Compound & Case & Functional & Remark & Result \\
\hline
Mo-doped Σ5 (310)[001] symmetric tilt grain boundary in bcc W & areal solute density 1.26 atoms/nm² & r2SCAN & this method missed its lab check & energy change on moving the solute from its most stable bulk W site to the most stable segregation site (negative if bound) -0.11 eV \\
alpha-cristobalite SiO₂ (101) surface carrying 4.9 × 10¹⁴ single silanols/cm² & band of the skeletal bend at CH bonded to two C and O (mixed with the rock of CH3 bonded to C; skeletal bend at Hf bonded to two Cl and three O; 2 modes per cell) at the reacting site after the step O-HfCl3* + iPrOH → O-HfCl2(OiPr)* + HCl (earlier: HfCl4 binds at O-H and loses Cl as HCl), 1.6 nm² surface cell & PBEsol & not checked against measurements; another conformer than in r2SCAN+rVV10; the product may have lower forms & infrared intensity per cell for polarization perpendicular to the surface 7.3 km/mol \\